Formula; Symmetry; Method; Remark; ω_LO(Γ) [cm^-1]
nickel(II) tungstate; P2/c; r2SCAN; "the highest of several in any direction; with HSE06's ε∞"; 897
tetrapotassium hexaniobate; Pna2₁; r2SCAN; the highest of several in any direction; 937
tetragonal spinel zinc manganese oxide; -; r2SCAN+D4; "the highest of several in any direction; with HSE06's ε∞"; 734
Ruddlesden-Popper Sr2TiO4; I4/mmm; HSE06+D3; the highest of several in any direction; 768